DFT results

Formula	Space group	Method	Shear modulus of elasticity [GPa]	Young's modulus [GPa]
Ca1 Cl6 K3 Li1	R-3c	r²SCAN+rVV10	10	26
Ge1 Ni1 Th1	P63/mmc	DFT-r2SCAN	43	115
H1 N5 Ti4	I4	DFT-r2SCAN	177	428
Ta5Ni13Pd2	I4/m	DFT-r2SCAN	101	265
La2NiAg2	I4/mmm	DFT-r2SCAN	17	46
Dy1 Li1 O2	P21/c	DFT-r2SCAN	51	133
O6 Si2 Sn1	C2	DFT-r2SCAN	24	59
Co1 Ge4 Ni3	Pm	DFT-r2SCAN	76	195
B1 Bi2 Hf2 Hg1	C2/m	DFT-PBEsol	19	51
Ba1 In9 Ir2	P6/mmm	DFT-r2SCAN	35	90
Ca2BiVO6	Cmc21	DFT-r2SCAN	32	82
As1 Ca1 Ge16 Mg15 N31	P1	DFT-r2SCAN	85	216
Co16 O32 Pd1 Sr7	Pm	r²SCAN+U	84	215
ordered Hf0.8Zr0.2Ni3	P4/mmm	DFT-r2SCAN	88	230
ordered Ge0.25Si0.75C	P63mc	r²SCAN+rVV10	191	445
F1 Na3 S1	Pm-3m	DFT-r2SCAN	29	70